At the r²SCAN shifted to the HSE06 gap level, Na3Ca2PaO6 (C2/m) shows a long-wavelength refractive index of 1.77, an electronic contribution to the dielectric constant of 3.13, a refractive index at 589 nm of 1.79, a Δn (long-wavelength limit) of 0.064, a double refraction for 589 nm light of 0.068 and a constringence of 45.

According to r²SCAN, Y$_3$Mg$_3$AuZn$_2$ (No. 189) has a reflectance trough wavelength of 450 nm and a reflectance R(λ$_{dip}$) of 52 %.

At the r²SCAN+rVV10 level, C28H28CoN2O12 (P-1) shows a N-site V$_{zz}$ of -2.08 ×10²¹ V/m², an asymmetry parameter of the electric field gradient at N of 0.12, a N NQCC (absolute value) of 1.03 MHz, a N NQR frequency ν$_{NQR}$ (highest line) of 0.805 MHz, a Co-site V$_{zz}$ of 11.0 ×10²¹ V/m² and an asymmetry parameter of the electric field gradient at Co of 0.22.

At the r²SCAN level, Ca2Pd5InGe2 (P4/mbm) shows an occupation n_4s per Ge atom of 1.5, a germanium 4s band centre (filled states only, Fermi level at zero) of -9.34 eV, an occupation n_4p per Ge atom of 3.1 and a germanium 4p band centre (filled states only, Fermi level at zero) of -3.71 eV.

According to r²SCAN+rVV10, Y$_{10}$Sb$_3$Se$_7$ (No. 12) has a maximum ρλ over the transport axes of 20.1 ×10⁻¹⁶ Ω m².

According to r²SCAN, CaRhPd (No. 74) has an atomic volume of 18.1 Å3/atom.

According to r²SCAN+U, BaMo$_2$O$_3$(PO$_4$)(P$_2$O$_7$) (No. 9) has an elastic stiffness C44 of 31.0 GPa, an elastic stiffness C55 of 48.1 GPa, an elastic stiffness C66 of 41.7 GPa, an elastic stiffness C15 of -1.6 GPa, an elastic stiffness C25 of 1.0 GPa and an elastic stiffness C35 of 21.2 GPa.

At the r²SCAN level, YMgCuZn (No. 216) shows a reflectivity at 450 nm of 41 %, a reflectivity at 550 nm of 30 %, a reflectivity at 633 nm of 56 % and a reflectivity at 650 nm of 60 %.